First-principles data

O2 interstitial in amorphous InGaZnO4 with a low mass density of 4.75 g cm⁻³, at the edge of a void, where it stays an S = 1 O2 molecule at net charge 0, neither O attached to a metal atom
functional: DD-PBE0
remark: a learned potential made the glass; not checked against measurements, and a related check on crystals missed; one site in one model; includes a lasting rearrangement of the glass
E_c − ε(0/2-): 0.82 eV
E_c − ε(-/2-): 0.38 eV